Computed values

Q: What does DFT (LDA) give for HgGeAsBi (space group R3m) (remark: doubtful: it includes the strain energy of another functional's geometry)?
A: The formation energy from the elements is 0.28 eV/atom.

Q: What does PET-OMat-S (machine-learned potential) give for Cu2GaBiSe4 (space group I-4)?
A: The formation energy from the elements is -0.30 eV/atom.

Q: What does MACE-MPA-0 (machine-learned potential) give for In5Sn (space group R32)?
A: The formation energy from the elements is 0.01 eV/atom.

Q: What does DFT (LDA) give for rhombohedral Pb7S4Se3 (space group R3m)?
A: The formation energy from the elements is -0.66 eV/atom.

Task: estimate the DFT-PBEsol result for orthorhombic FeCoPtNi (space group Pmm2).
Answer: formation energy from the elements -0.06 eV/atom

Q: What does MACE-MPA-0 (machine-learned potential) give for NaAlNBr (space group R3m) (remark: doubtful: it includes the strain energy of another functional's geometry)?
A: The formation energy from the elements is -0.25 eV/atom.

Task: estimate the DFT-PBEsol result for WMo (space group R-3m).
Answer: formation energy from the elements 0.40 eV/atom

Q: What does r2SCAN+SOC give for monoclinic ordered W0.375Mo0.625N (space group Pm) (remark: doubtful: it includes the strain energy of another functional's geometry)?
A: The formation energy from the elements is -0.40 eV/atom.

Task: estimate the optB86b-vdW result for tetragonal ordered Sn0.0625Ge0.0625Si0.875 (space group P-42m) (remark: doubtful: it includes the strain energy of another functional's geometry).
Answer: formation energy from the elements 0.05 eV/atom

Task: estimate the DFT (LDA) result for hexagonal PbSrIr2O6 (space group P-6m2) (remark: doubtful: it includes the strain energy of another functional's geometry).
Answer: formation energy from the elements -1.41 eV/atom

Q: What does rVV10 give for trigonal WMoSe2Te2 (space group P3m1)?
A: The formation energy from the elements is -0.27 eV/atom.

Q: What does DFT-r2SCAN give for rhombohedral Ga4NPAs2 (space group R3m) (remark: doubtful: it includes the strain energy of another functional's geometry)?
A: The formation energy from the elements is -0.28 eV/atom.